Simulation summary

With a mean-field microkinetic model on r2SCAN+rVV10//rev-vdW-DF2 (worse than guessing on published processes), we obtain for thermal ALD of Ni2Si on Ni-terminated δ-Ni2Si(100) (axes b < a < c) from NiCp(NO), then SiH2Cl2 (doses: 10 Pa for 2 s then 100 Pa for 10 s, with 5 s purges) (remark: this model missed its lab check; the precursor already loosens a ligand as it lands; the model has no sink for the precursor's carbon, so any that stays limits growth; some by-products' volatility is assumed; self-limited growth, off the film's composition, with solid SiC favoured) a net Ni growth per cycle (200 °C) of 7.0 atoms/nm², a net Si growth per cycle (200 °C) of 14 atoms/nm², a net Ni growth per cycle (300 °C) of 6.0 atoms/nm², a net Si growth per cycle (300 °C) of 12 atoms/nm², a net Ni growth per cycle (400 °C) of 3.8 atoms/nm² and a net Si growth per cycle (400 °C) of 7.6 atoms/nm².
With B3LYP-D4/C-PCM, we obtain for the third transition state in the aqueous cleavage of the Zr-O bond of ZrF3-OZr(OH)3 (a cluster model of ZrO2) by H2O2 (keeping its O-O bond) (3 further explicit waters, etchant at 1 mol/L, a path on which the metal first binds the new group; at this point: Zr-O forms and H transfer) a Zr-O distance (bond to the leaving group) of 2.162 Å, a magnitude of the imaginary frequency of 566 cm-1, a Zr-O distance (forming bond) of 2.166 Å and an angle between the forming bond and the bond to the leaving group of 89 degrees.
Calculations on gaseous CH3CH(CH3)NCH2 (10 Pa in 100 Pa of N2) with unimolecular rate theory on ωB97M-V//PBE0-D3(BJ) (remark: this method missed its lab check on main-group rates; faster routes may be missing) yield a log10 of an upper bound on the total one-step unimolecular decomposition rate in s⁻¹ (100 °C) of -22.6, a log10 of an upper bound on the total one-step unimolecular decomposition rate in s⁻¹ (200 °C) of -13.6, a log10 of an upper bound on the total one-step unimolecular decomposition rate in s⁻¹ (300 °C) of -7.8, a log10 of an upper bound on the total one-step unimolecular decomposition rate in s⁻¹ (400 °C) of -3.7 and a temperature at which an upper bound on the total one-step unimolecular decomposition rate reaches 0.01 s⁻¹ of 455 °C.
With DFT-r2SCAN, we obtain for the (0001) face of zirconium boride (ZrB<sub>2</sub>) (#191) (outermost zirconium atom on the Zr-terminated face of a relaxed 17.8 Å AlB<sub>2</sub>-type slab, 1×1 surface unit cell, cut between layers 1.78 Å apart, back face B-terminated) (remark: r2SCAN probably overstates the clean faces' magnetism) an outward displacement from the bulk site of -0.07 Å, a lateral displacement from the bulk site of 0.00 Å, a Bader charge of 0.93 e, a shortest Zr-B distance of 2.49 Å and an atomic magnetic moment of 0.36 μB.
With DD-r2SCAN, we obtain for Ca on Si's site in 4H-SiC (P63mc) (in its lowest form at each charge) (remark: not checked against measurements) a lowest principal value of the elastic dipole (positive if it expands the crystal) (charge -1, Fermi level at the valence band top) of 18.7 eV, a middle principal value of the elastic dipole (positive if it expands the crystal) (charge -1, Fermi level at the valence band top) of 21.3 eV and a highest principal value of the elastic dipole (positive if it expands the crystal) (charge -1, Fermi level at the valence band top) of 21.8 eV.
Calculations on monoclinic (P21/c) Hf0.5Zr0.5O2 with Y on 12.5% of the cation sites and W on 6.25% of the cation sites (stress-free, one quasi-random Hf13Zr13Y4W2O64 cell) with DFT (LDA) (remark: not checked against measurements) yield a computed band gap (counting any defect levels) of 2.42 eV.
With RPBE on r2SCAN geometries, we obtain for silicon in place of an tungsten atom in amorphous W<sub>2</sub>C (mean value over the sites sampled) (remark: not checked against measurements; a learned potential made the glass) a substitution energy (against bulk Si and bulk W) of 0.52 eV.
Calculations on adsorbed CHCHC(CHC)CHCH on Co(0001) with rev-vdW-DF2 yield a shortest bond from adsorbate C to surface Co of 1.82 Å and a longest C-C bond length within the adsorbate of 1.46 Å.
With DFT (LDA), we obtain for a 4-layer WS<sub>2</sub> slab with the stacking sequence AbA CaC BcB CbC (registry given bottom first, anions in caps) (remark: not checked against measurements) a lattice constant (fixed at the lone layer's) of 3.131 Å, an electrostatic potential step (vacuum above minus below) of 158.8 mV and an out-of-plane 2D polarization (positive upward) of 1.406 pC/m.
Calculations on a Ga atom (bonded to 4 O; 3.76 Å from the defect) at an O vacancy holding two H (charge +2; as one H on metal and a hydroxyl; the missing O was bonded to 1 In and 3 Zn; nearest metals Zn at 1.9 Å, In at 1.9 Å, Zn at 2.0 Å, Zn at 3.1 Å and Zn at 3.2 Å) in low-density a-InGaZnO<sub>4</sub> (ρ = 4.75 g/cm³) with LAK on r2SCAN geometries (remark: such values missed their lab check; a learned potential made the glass) yield a quadrupole coupling C_Q of ⁷¹Ga of -7.6 MHz.
Calculations on the reaction BH3(g) → BH2* + H* (dissociative adsorption; BH2 goes to the Ge atom and H to the Si atom) at the two atoms of one dimer (bare Ge and bare Si) on clean Ge(001)-2×1 (2.56 nm² cell) with r2SCAN+rVV10 (remark: other bonds change too) yield a length of the new B-Ge bond in the product of 1.99 Å and a length of the new H-Si bond in the product of 1.50 Å.
With DFT-r2SCAN, we obtain for Sb<sub>Si</sub> in β-Si<sub>3</sub>N<sub>4</sub> (total spin moment of 0 μB in the -1 charge state and 1 μB in the -2 charge state) (remark: it has rearranged away from the named sites; this method missed its lab check) a transition level above valence band (-1/-2) of 4.35 eV and a transition level below conduction band (-1/-2) of 0.64 eV.
Calculations on Cu (#225) (tensile loading in the [111] direction, uniaxial stress state) with DFT-r2SCAN yield a lowest phonon frequency (over a small supercell's wavevectors without the translations, negative if imaginary, at 10% tensile strain) of 2.08 THz.
Calculations on a rutile cell of 8 TiO<sub>2</sub> formula units with 2 Ti replaced with Ga and 2 H inserted interstitially (most stable configuration found, cell and ions fully relaxed, P1 symmetry, ideal rutile axes (a ≤ b)) with r2SCAN+rVV10 (remark: not checked against measurements) yield a lattice constant a of 4.513 Å, a lattice constant b of 4.714 Å, a lattice constant c of 2.951 Å, a volume per formula unit of 31.38 Å³ and a largest deviation of a cell angle from 90° of 1.7 degrees.
With optB88-vdW//rev-vdW-DF2, we obtain for surface-bound CH<sub>3</sub>CH<sub>2</sub>CH<sub>2</sub>CH on silicon-terminated Mo<sub>3</sub>Si(110) (remark: the same calculation in rev-vdW-DF2 missed its lab check) a formation energy (against CH4(g) and H2(g)) of 2.55 eV.
Calculations on wurtzite Al<sub>0.75</sub>Sc<sub>0.25</sub>N alloyed with Si at 8.33% of the metal sites and C at 8.33% of the non-metal sites (0 GPa, Al<sub>32</sub>Sc<sub>12</sub>Si<sub>4</sub>C<sub>4</sub>N<sub>44</sub> quasirandom supercell, single configuration) with DFT-PBEsol yield a longitudinal sound speed along c at open circuit of 9.02 km/s.
Calculations on the Al<sub>Si</sub>–Vac<sub>N</sub> center in Si<sub>2</sub>N<sub>2</sub>O (#36) (charge +1, spin 1/2, about C1 symmetry, nucleus: N with 3 Si at 1.69 to 1.74 Å, 1.69 Å from the atom with the most spin) with DFT-HSE06 (remark: this charge is never the stable one; not fully relaxed) yield a principal ¹⁴N hyperfine value (smallest in size) of 9.60 MHz, a principal ¹⁴N hyperfine value (middle in size) of 9.75 MHz, a principal ¹⁴N hyperfine value (largest in size) of 18.3 MHz and a core-polarization part of the isotropic ¹⁴N hyperfine coupling of -2.47 MHz.
Calculations on Ta in place of Al at the 180° domain wall on (11-20) in wurtzite AlN (the armchair inversion boundary, charge +2, one defect per 107 Å² of wall, wall moving held flat) with HSE06 on r2SCAN+rVV10 geometries (remark: not checked against measurements; uncorrected for its images' field, which can attract the wall) yield a barrier for the wall to step through the defect (easier direction) of 1.616 eV, a barrier for the wall to step through the defect (harder direction) of 1.616 eV, a highest overall climb for the wall to pass the defect (easier direction) of 2.053 eV and a highest overall climb for the wall to pass the defect (harder direction) of 2.053 eV.
Calculations on the reaction Ta(NH)Cl2* → TaNCl2* + H* on N-terminated ε-TaN(10-11) with rev-vdW-DF2 (remark: this method missed its lab check; the barrier may be far too high, as the path may not begin at the reactant's lowest pose) yield an activation barrier from the adsorbed reactant of 1.03 eV.
Calculations on the band of the O-H stretch of hydrogen-bonded OH bonded to Si (5 modes per cell) on α-quartz SiO2(10-10) with 7.6 vicinal silanols per nm² (lateral cell size 1.3 nm²) with DFT-PBEsol (remark: not checked against measurements) yield an infrared intensity (per cell, field normal to the surface) of 5.0 km/mol.
Calculations on migration of the S interstitial in intermetallic RuAl (#221) (H<sub>2</sub>S and H<sub>2</sub> partial pressures of 1 bar each, dilute-solution approximation, compound formation neglected) with r2SCAN + harmonic transition-state theory (remark: not checked against measurements) yield a log10 of the permeability in atoms/(m s) (100 °C) of -35.4, a log10 of the permeability in atoms/(m s) (400 °C) of -10.6 and a log10 of the permeability in atoms/(m s) (800 °C) of 1.0.
With r2SCAN-D4//ωB97X-D3(BJ), we obtain for the gas-phase ion-pair formation e⁻ + InH(OiPr) → In(OiPr)⁺ + H⁻ + e⁻ (remark: not checked against measurements) a thermochemical threshold energy at 0 K of 8.46 eV.
Calculations on interstitial N at the asymmetric 52.2° grain boundary (3 -4 0)/(2 -11 10) (Σ75) in bcc Mo (site ranked 3 of 147 from the most stable by a learned potential, 0.67 solute atoms per nm²) with DFT-r2SCAN yield a shortest N-Mo distance of 2.09 Å, a Bader charge of the N solute of -1.44 e and a Voronoi volume of the N solute of 11.8 Å³.
Calculations on B-doped wurtzite Al<sub>0.67</sub>Sc<sub>0.33</sub>N with B on 16.7% of cation sites ((0001) thin film under -2% biaxial strain, one quasirandom Al<sub>24</sub>Sc<sub>16</sub>B<sub>8</sub>N<sub>48</sub> supercell, monodomain state) with r2SCAN+rVV10 yield a clamped-ion piezoelectric constant e33 of -0.55 C/m², an internal-strain part of the piezoelectric constant e33 of 2.32 C/m² and a clamped-ion elastic constant C33 of 410 GPa.